formula, case, theory, remark, O 1s core-level binding energy shift relative to the O average in the defect-free film [eV]
InGaZnO₄ in a low-density amorphous state at 5.24 g/cm³, "O atom (neighbours Ga at 1.88 Å (which has 3 O), Ga at 1.88 Å (4 O), Zn at 2.08 Å (4 O), Zn at 2.34 Å (4 O); 2.84 Å from the defect) at an O vacancy holding one H (charge +1; as H on metal; the missing O was bonded to 1 In, 1 Ga and 1 Zn; nearest metals Ga at 1.5 Å, Zn at 2.4 Å, In at 3.3 Å, Zn at 3.4 Å and Zn at 3.4 Å)", HSE06 ΔSCF on r2SCAN geometries, "not checked against measurements; a learned potential made the glass; without the cell's charged background, about 0.2 eV higher per unit of positive charge", 0.70